Computed values

| compound | space group | case | functional | remark | net magnetization [μB per atom] | experiment |
|---|---|---|---|---|---|---|
| CoCu2Al2 | No. 139 | - | PBEsol+SOC | - | 0.3 | - |
| Co6Pd | No. 166 | (11-20)-oriented surface, 5.0 Å film | GGA-PBEsol | - | 1.5 | - |
| VRuCoGa | No. 99 | (110)-oriented surface, 6.3 Å film | GGA-PBEsol | - | 0.0 | - |
| CeMnFeGe2 | I-4m2 | - | SCAN+rVV10 | - | 1.0 | - |
| MnOF2 | P21/c | (010) surface, 9.8 Å film | r²SCAN | - | 1.0 | - |
| Pd2NiAu | No. 166 | (10-10)-oriented surface, 4.8 Å film | GGA-PBEsol | - | 0.4 | - |
| Mn3Co | No. 225 | (110)-oriented surface, 7.9 Å film | HSE | - | 3.5 | - |
| MnCoFe6Ni16 | No. 65 | - | GGA-PBEsol | - | 1.3 | - |
| strontium ferromolybdate (Sr2FeMoO6) | No. 87 | - | DFT-LDA | - | 0.4 | saturation moment per atom = 0.37 μB (tetragonal double perovskite, polycrystal, 8.8% Fe/Mo antisite disorder, magnetisation curve) |
| Co5NiCu | R3m | (11-20) surface, 3.7 Å film | GGA-PBEsol | - | 1.4 | - |
| MnGaSn | No. 139 | (001)-oriented surface, 6.1 Å film | DFT-LDA | - | 0.6 | - |
| MnSnS4 | No. 10 | atomically thin sheet, 3 layers | rVV10 | - | 0.5 | - |
| Sr2CuP2O8 | No. 12 | - | r2SCAN+D3(BJ)-ATM | not the ground state | 0.1 | - |
| AgNi2GaF8 | No. 65 | (010)-oriented surface, 10.1 Å film | HISS | - | 0.3 | - |
| neodymium dioxide (NdO2) | No. 12 | (010)-oriented surface, 8.0 Å film | GGA-PBEsol | - | 1.0 | - |
| MnPt2Cu6 | No. 12 | - | GGA-PBEsol | not the ground state | 0.4 | - |